DFT results

compound & space group & system & method & result \\
\hline
cubic TiP & Fm3̄m & on the lattice of AlP & optB88-vdW & density of states within about 0.2 eV of the Fermi level 0.757 states/eV per atom; mean Fermi velocity 4.569 10⁵ m/s \\
tetragonal CsNaHgSe₂ & I4̄m2 & - & WC & lowest optical phonon at the zone centre (negative if imaginary) 43.14 cm⁻¹ \\
4H-SnS₂ & - & -1% biaxial strain in the (0001) plane & PET-MAD-S 1.6+D3(BJ) (machine-learned potential) & energy relative to the unstrained cell 2.422 meV/atom; mean in-plane stress, positive in tension -1.715 GPa \\
WNi4 & R-3m & - & r2SCAN & density 11.65 g/cm³; mean distance to the nearest neighbour 2.488 Å; lattice constant a 2.596 Å; lattice constant c 30.67 Å; mean distance from the Ni site to its 12 nearest neighbours 2.553 Å \\
trigonal SrCo₂P₂ & P3₂21 & - & r2SCAN & formation energy -0.76 eV/atom \\
monoclinic InAl₂Se₃ & C2/m & - & MGGAC & calculated band gap 2.20 eV \\
Ta2MoB4 & Immm & - & RPA@r2SCAN & formation energy -0.63 eV/atom \\
tetragonal EuIn₂O₄I & P4/mmm & - & PBEsol & net magnetic moment 0.74 μB/atom \\